Calculated properties

1. (101̄1)-oriented Ca₄NiO₆ surface (space group #167), top layer a half-occupied layer of Ni, then O: r²SCAN+U perpendicular relaxation of the outermost nickel atoms away from the slab's central plane -0.12 Å
2. (1 0 0)-oriented Li₄Nd₃Ge₄ surface (space group #71), top layer Li₄Nd₃Ge₄, then Li₄Nd₃Ge₄: r2SCAN meta-GGA electron work function 3.51 eV